DFT results

monoclinic Ba<sub>2</sub>AlSn<sub>3</sub> (space group Cm, No. 8) by DFT (r2SCAN) -> EFG tensor eigenvalue V<sub>zz</sub> for Al 0.38 ×10²¹ V/m², EFG asymmetry (Al) 0.40, modulus of the aluminum nuclear quadrupole coupling e²Qq/h 1.36 MHz, highest zero-field quadrupole resonance frequency of the Al nuclei 0.397 MHz
Y3Au4In2 (space group Amm2) by DFT (r2SCAN) -> EFG tensor eigenvalue V<sub>zz</sub> for In -7.72 ×10²¹ V/m², EFG asymmetry (In) 0.30, modulus of the indium nuclear quadrupole coupling e²Qq/h 144 MHz, highest zero-field quadrupole resonance frequency of the In nuclei 23.9 MHz
tetragonal Ti<sub>3</sub>IrO (space group I4/mcm, No. 140) by DFT (r2SCAN) -> EFG tensor eigenvalue V<sub>zz</sub> for O 0.05 ×10²¹ V/m², EFG asymmetry (O) 0.27, modulus of the oxygen nuclear quadrupole coupling e²Qq/h 0.033 MHz, highest zero-field quadrupole resonance frequency of the O nuclei 0.010 MHz
orthorhombic Sr<sub>5</sub>Sn<sub>2</sub>P<sub>6</sub> (space group Pbam, No. 55) by r2SCAN+rVV10 -> EFG tensor eigenvalue V<sub>zz</sub> for Sn -5.83 ×10²¹ V/m², EFG asymmetry (Sn) 0.57